DFT results

We ran PBEsol on NiFe<sub>3</sub> (No. 194) and found that its shear modulus is 117 GPa and its Young's modulus is 299 GPa.